{"compound": "Cu₃Sn", "space_group": "P6₃/mmc, #194", "system": "(0001) face, 8.6 Å film", "method": "PBE+D3", "vacuum work function [eV]": 4.45}